According to PET-OMat-S (machine-learned potential), orthorhombic CoVSi(010) surface in Pnma (3.5 Å thick film) has a surface formation energy of 2.46 J m⁻². At the MACE-MPA-0 (machine-learned potential) level, B33 NiZr(001) surface in Cmcm (12.2 Å thick film) shows a surface formation energy of 1.75 J m⁻². According to DFT-LDA, the (100) surface of NbAs2 in C2/m (8.2 Å film) has a work function of 4.85 eV. At the DFT-LDA level, a magnesium atom occupying an aluminum lattice site (MgAl) in rhombohedral AlScO₃ in R32 (dopant: Mg, 25%) (remark: doubtful) shows a net μ_spin per cell of 0.003 μB and a largest atomic spin magnetic moment of 0.001 μB.